When fourfold F beside Sn and Mg in polar HfO2 at Δμ(O) = −3 eV is calculated with VASP (HSE06 single points, Freysoldt), the thermal ionisation energy of the first trapped electron is 1.23 eV and the photoionization energy of the first trapped electron is 2.60 eV.